Computed values

Crystal; Symmetry; Case; Functional; Remark; DOS within ~0.2 eV of EF [states/eV per atom]
TiMoC; R3m; (11-20)-oriented surface, 4.5 Å thick layer; DFT-r2SCAN; -; 0.965
PdNb2S4Se2; C2/m; -; r2SCAN+D3(BJ)-ATM; -; 0.164
La4Au2Ag3; P-3m1; -; DFT-HSE06; -; 0.623
AuAg4In; C2/m; (100) surface, 4.3 Å film; DFT-HSE06; doubtful; 0.291
Pt2Ag; P21/m; (1 0 0)-oriented surface, 8.1 Å thick layer; DFT-r2SCAN; -; 1.110
SrCa2MgAu4; R-3m; -; DFT-HSE06; -; 0.460
Nb5VW4; P4/mmm; (1 0 1)-oriented surface, 12.5 Å thick layer; DFT-r2SCAN; -; 0.939
ScZrZn2; Fm-3m; (110) surface, 9.3 Å film; DFT-PBEsol; -; 0.963
ZrS; P4/nmm; (100) surface, 16.1 Å film; MS1; -; 0.491
PtNi2Al3; P-3m1; (10-10)-oriented surface, 7.2 Å thick layer; DFT-r2SCAN; doubtful; 0.440
YZr4Ru5; P4/mmm; (110) surface, 4.6 Å film; DFT-PBEsol; -; 0.811
PtTe2 (platinum ditelluride); P63mc; two-dimensional crystal, 3L; LDA (VWN); -; 0.284
Sc6ZnTe2; P-62m; (10-10)-oriented surface, 6.7 Å thick layer; DFT-r2SCAN; -; 1.152
ScSbTe; Pnma; (0 1 0)-oriented surface, 4.0 Å thick layer; DFT-PBEsol; -; 1.072
WReS2Se2; Cm; sheet, 1 layer; r2SCAN+D3(BJ); -; 0.472
Zr4C2SbS; P-6m2; (11-20)-oriented surface, 6.8 Å thick layer; vdW-DF2; -; 0.567